Calculated properties

Within HISS, the v_Ga–H_i complex in InGaZnO4 (space group P2/m, #10) (cation-ordered cell, M = 0 μB at charge 0, M = 1 μB at charge -1, metastable structure in charge state 0) (remark: one charge is never the lowest (negative U); a lower electronic state was found; one charge would lose its carrier to a band; such values missed their lab check) is found to have an E_rel (q = 0, from the q = -1 geometry) of 0.78 eV, a Huang–Rhys factor in charge state 0, starting from the geometry of charge state -1 of 25, an accepting-mode phonon energy ħΩ for charge state 0, along the 0/-1 configuration coordinate of 24 meV, an E_rel (q = -1, from the q = 0 geometry) of 1.10 eV, a Huang–Rhys factor in charge state -1, starting from the geometry of charge state 0 of 39 and an accepting-mode phonon energy ħΩ for charge state -1, along the 0/-1 configuration coordinate of 24 meV. the reaction Al(EtCp)Cl2* → AlCl2* + (EtCp)* on Al/Co-terminated CoAl(110) was studied in optB88-vdW//rev-vdW-DF2 (remark: this method puts whole depositions too far uphill), where its reaction energy at infinite separation of the adsorbed species equals 0.25 eV. Within ωB97M-V//ωB97X-D3(BJ), the gas-phase dissociation SiClBrI → SiClI + Br (remark: not checked against measurements) is found to have a bond dissociation energy at 0 K of 2.04 eV. Within r2SCAN+rVV10 on rescaled r2SCAN geometries, one sulfur atom captured by a single vacancy in Pd (space group Fm-3m, #225) (equilibrated vacancies, P_H2S = P_H2 = 1 bar, provided no compound phase forms) (remark: not checked against measurements; run without spin, though r2SCAN would give the crystal moments; beyond the dilute limit, so only a formal value) is found to have a log₁₀ c_eq (dissolved S atoms per host atom, T = 100 °C) of -1.9, a log₁₀ c_eq (dissolved S atoms per host atom, T = 400 °C) of -1.6 and a log₁₀ c_eq (dissolved S atoms per host atom, T = 800 °C) of -1.3.